Formula & Symmetry & System & Functional & Remark & Result \\
\hline
a single Ag adatom on Cu(100) & - & - & PBEsol & the same calculation in r2SCAN+rVV10 missed its lab check on metal adatoms & atomic adsorption energy with respect to the isolated atom (negative means binding) -2.765 eV \\
C & Fd-3m & in biaxial tension in (111), equal strains in the plane, free along its normal & PBEsol & - & mean in-plane true stress σ∥ (biaxial ε = 24%) 97.4 GPa; mean in-plane true stress σ∥ (biaxial ε = 26%) 95.4 GPa \\
HfCp(NMe2)3 adsorbed on bare NiSi(010), in the setting Pnma, whose b is the shortest axis & - & coverage 0.44 per nm², intact & r²SCAN+rVV10 & the thin slab distorts; the surface is metastable, as it has a lower form & surface distortion energy 0.57 eV; adsorbate deformation energy 1.34 eV; interaction term of the adsorption energy, with adsorbate and surface in their deformed geometries -4.30 eV; change in nonlocal dispersion energy on adsorption -1.12 eV \\
a-HfO2 with an OH site density of 6.7 sites/nm² & - & reaction O-H* + BCl3 → O-BCl2* + HCl, 10 Pa gas pressure, 1.19 nm² cell & transition-state theory on optB88-vdW//r²SCAN+rVV10 & r2SCAN+rVV10 missed its lab check on sticking probabilities; includes a surface proton's move; one patch of a glass that a learned potential made; the adsorbed product is no minimum; the products lie above the transition state; the saddle covers only an earlier part of the step; with estimated vibrations & lg(r_net / s⁻¹) per site, competing pathways excluded, T = 150 °C 4.2; lg(r_net / s⁻¹) per site, competing pathways excluded, T = 250 °C 4.3; lg(r_net / s⁻¹) per site, competing pathways excluded, T = 350 °C 4.3; lg(r_net / s⁻¹) per site, competing pathways excluded, T = 450 °C 4.3 \\
inverse spinel dizinc stannate & P4_122 & point defect Ag(Sn), each chemical potential set to the energy per atom of the pure element & HSE06 & not checked against measurements & formation energy with the Fermi level at midgap 7.12 eV; thermodynamically stable charge state at EF = E_VBM + Eg/2 -1 e; defect formation energy at the valence band maximum (q = +1) 6.18 eV; defect formation energy at the valence band maximum (q = 0) 7.17 eV; defect formation energy at the valence band maximum (q = -1) 8.78 eV; defect formation energy at the valence band maximum (q = -2) 11.46 eV \\
unimolecular decomposition SiHClBr⁻ → Br + SiHCl⁻ in vacuum & - & - & ωB97M-V//ωB97X-D3(BJ) & not checked against measurements & ΔE_diss(0 K) 3.97 eV \\
gas-phase dissociative ionization e⁻ + TiCl3(NEt2) → TiCl3⁺ + NEt2 + 2 e⁻ & - & - & B2GP-PLYP-D3(BJ)//ωB97X-D3(BJ) & not checked against measurements & thermodynamic threshold energy at 0 K 12.19 eV \\
gaseous In(iPr)Cl2 & - & - & PBE0-D3(BJ) & - & permanent electric dipole moment 4.34 D; highest occupied molecular orbital (HOMO) energy -7.85 eV; theoretical HOMO/LUMO gap, ΔEH-L 6.16 eV; zero-point vibrational energy 249.6 kJ mol⁻¹; S°(298 K) 416 J/(mol K); harmonic IR peak position of the most intense band 358 cm-1 \\
In-Ga-Zn oxide (amorphous, 10:1:1 metal atomic ratio) & - & O atom (bonded to 4 In; 2.84 Å from the defect) at an O vacancy holding one H (charge -1; as H on metal; the missing O was bonded to 4 In; nearest metals In at 1.7 Å, In at 1.9 Å, In at 2.2 Å, In at 3.1 Å and In at 3.7 Å) & LAK on r²SCAN geometries & such values missed their lab check; a learned potential made the glass; it may ionize in a larger cell; metals trap two of the electrons, and in HSE06 such forms are almost never as stable as charge +1 & nuclear quadrupole coupling constant C_Q of ¹⁷O -1.26 MHz \\
O-Ru(EtCp)* on amorphous TiO2 (4.1 OH nm⁻²) formed from Ru(EtCp)2 and O-H* by EtCpH elimination & - & reaction Ru(EtCp)* + H2 → RuH* + EtCpH, 10 Pa gas pressure, 1.46 nm² cell & transition-state theory on r²SCAN+rVV10 & not checked against measurements; a lower path may exist; includes a rearrangement of the surface; one patch of a glass that a learned potential made; other bonds change too; the adsorbed molecule has a nearly broken bond; the saddle may be that of another motion; with estimated vibrations & lg(r_net / s⁻¹) per site, competing pathways excluded, T = 150 °C -41.4; lg(r_net / s⁻¹) per site, competing pathways excluded, T = 250 °C -33.0; lg(r_net / s⁻¹) per site, competing pathways excluded, T = 350 °C -27.3; lg(r_net / s⁻¹) per site, competing pathways excluded, T = 450 °C -23.2 \\
the reaction CH3CNCH3* + O* → CH3NCCH2* + OH* on Ru(10-11) & - & - & harmonic transition-state theory on RPBE//rev-vdW-DF2 & - & log10 of the forward reaction rate per site in s⁻¹ at unit coverages and 200 °C -0.3; log10 of the forward reaction rate per site in s⁻¹ at unit coverages and 300 °C 1.9; log10 of the forward reaction rate per site in s⁻¹ at unit coverages and 400 °C 3.5; base-10 logarithm of the per-site reverse rate constant in s⁻¹ at 300 °C and unit coverages 5.9 \\
a-In-Zn-O (cation ratio In:Zn = 1:2) & - & O atom (bonded to 1 In and 3 Zn; 3.29 Å from the defect) at an O vacancy (charge 0; the missing O was bonded to 3 In and 1 Zn; nearest metals In at 1.2 Å, Zn at 2.1 Å, In at 2.3 Å, In at 3.1 Å and In at 3.2 Å) & r²SCAN & such values missed their lab check; a learned potential made the glass; the structure isn't a minimum in HSE06 & nuclear quadrupole coupling constant C_Q of ¹⁷O 1.28 MHz; electric field gradient asymmetry parameter 0.72 \\
gaseous CHFI & - & name: fluoroiodomethyl radical & PBE0-D3(BJ)//ωB97X-D3(BJ) & - & adiabatic IE 8.17 eV \\
In-Ga-Zn oxide (amorphous, 1:3:2 metal atomic ratio) & - & O atom (bonded to 1 In, 1 Ga and 1 Zn; 2.38 Å from the defect) at an O vacancy holding one H (charge -1; as H on metal; the missing O was bonded to 1 In, 1 Ga and 2 Zn; nearest metals Zn at 1.4 Å, Ga at 1.6 Å, Zn at 2.3 Å, In at 2.4 Å and Ga at 3.4 Å) & HSE06 on r²SCAN geometries & such values missed their lab check; a learned potential made the glass; it may ionize in a larger cell; metals trap two of the electrons, and in HSE06 such forms are almost never as stable as charge +1 & nuclear quadrupole coupling constant C_Q of ¹⁷O 6.01 MHz \\
third intermediate in the aqueous cleavage of the Si-N bond of Si(NHSiH3)F2-NHSiH3 (a cluster model of silicon nitride) by HF2⁻ & - & 3 further explicit waters, etchant at 1 mol/L, associative path; at this point: adduct & ωB97M-V/SMD//B3LYP-D4 & - & Si-N WBO (bond to leaving group) 0.62; IAO charge on the central Si atom 1.92 e; IAO charge q(N) of the leaving atom -1.19 e \\
diamond cubic Si & Fd-3m & Zn on Si's site next to interstitial F, charge -1, atom: Zn with 1 F at 2.06 Å and 3 Si at 2.31 to 2.33 Å, part of the defect & r²SCAN ΔSCF & such values missed their lab check, which had only other elements; one k-point can split like atoms by about 0.3 eV & Zn 2p core-level binding energy shift relative to substitutional Zn on the Si site in charge state -2 0.58 eV; initial-state Zn 2p binding-energy shift with respect to the Zn_Si defect with charge -2 0.12 eV; Zn 2p XPS shift due to final-state effects (referenced to zinc substituting for silicon in the -2 charge state) 0.46 eV \\